{"formula": "tetragonal K2LiAg3V2O8", "sg": "P-4, #81", "case": "(001)-plane biaxial strain: -1%", "xc": "r2SCAN meta-GGA", "calculated band gap [eV]": 2.10}
{"formula": "orthorhombic MgTiZnGa", "sg": "Pmmm, #47", "xc": "DFT (PBEsol)", "lowest optical phonon at the zone centre (negative if imaginary) [cm⁻¹]": 127.3}